When a Zn atom (bonded to 6 O at 1.95 to 2.27 Å) in am-InGaZnO4 (defect-free, quenched sample 7) is calculated with HSE06 on r2SCAN geometries (remark: such values missed their lab check; a learned potential made the glass), the ⁶⁷Zn quadrupolar coupling constant C_Q is -19.3 MHz.